crystal  symmetry  case  method  remark  result  experiment
herzenbergite (SnS)  -  biaxial ε_∥ = +1%, (100) plane  HSE06 hybrid DFT  doubtful: the result may owe much to the strain of another method's geometry  theoretical VBM–CBM gap 1.51 eV  unstrained SnS (Pnma): band gap 1.07 eV
KInSe  Cmcm  -  DFT (PBEsol)  -  ΔE_f -0.79 eV per atom  -
CaTlSCl  R3m  -  r2SCAN+rVV10+SOC  doubtful  average electron effective mass 1.58 mₑ  -
Nb4MoSi  Cmmm  -  vdW-DF3-opt1  -  ΔE_f -0.17 eV per atom  -
NaLiS  F-43m  -  DFT-LDA  -  directionally averaged hole effective mass (harmonic mean) 0.848 mₑ  -
Cu3AsSe4  P-43m  -  DFT-LDA  -  DOS within ~0.2 eV of E_F 0.408 states/eV per atom; Hill shear modulus 22.02 GPa; Young's modulus (Voigt–Reuss–Hill average) 60.35 GPa; elastic stiffness c11 97.48 GPa; elastic stiffness c12 67.58 GPa; elastic stiffness c44 28.55 GPa  Cu3AsSe4 (I-42m): shear modulus 25.2 GPa (298 K, ultrasound), Young's modulus 70 GPa (298 K)
BaCu4As2  Cmmm  on the lattice of BaCu4P2  DFT (PBEsol)  -  DOS within ~0.2 eV of E_F 0.368 states/eV per atom  -
InTe  Fm-3m  -  WC  -  DOS within ~0.2 eV of E_F 0.487 states/eV per atom; mean Fermi speed 9.630 10⁵ m/s  -
Mg4ZnGa  P4/mmm  -  DFT (PBEsol)  -  ΔE_f -0.06 eV per atom  -
MgPt2In  I4/mmm  +3% biaxial strain in the (001) plane, other dimensions held  r2SCAN meta-GGA  without LO-TO splitting  highest phonon wavenumber at q = 0 (without LO–TO splitting) 254 cm^-1  -
TiNiGe  Pnma  biaxial ε_∥ = +0.75%, (001) plane  r2SCAN meta-GGA  without LO-TO splitting  highest phonon wavenumber at q = 0 (without LO–TO splitting) 306 cm^-1  -
CsAuZnSe2  Cmme  -  r2SCAN meta-GGA  -  cell length a 6.335 Å; unit-cell parameter b 13.82 Å; unit-cell edge length c 6.690 Å; crystallographic density D_x 6.274 g/cm³; mean NN distance 2.716 Å; shortest Cs–X distance (X in the first shell) 3.754 Å  -
AgSbS  C2/m  under 6 GPa  r2SCAN meta-GGA  -  maximum distance from Sb to its first-shell neighbors 2.484 Å; relative volume change -13.12 %  -
AlB2-type YSi2  -  ε_[1-100] = +2.4%, uniaxial  DFT (PBEsol)  -  lowest optical-branch frequency at the BZ center (negative for an imaginary mode) 136.2 cm^-1  -
Pb3SSe2  C2/c  -  PET-OMat-S (machine-learned potential)  -  Hill shear modulus 23.61 GPa; Young's modulus (Voigt–Reuss–Hill average) 60.68 GPa; Voigt-Reuss-Hill Poisson ratio ν_VRH 0.285; longitudinal sound velocity v_l (polycrystalline) 3.185 km/s; polycrystalline transverse sound velocity 1.747 km/s; Debye temperature Θ_D from the average sound velocity 188.7 K  -
Ti4IrRh3Sb4  P-43m  -  DFT (PBEsol)  doubtful  relative permittivity ε_r (electronic contribution, averaged over directions) 18.56; isotropically averaged refractive index n(λ → ∞) 4.309  -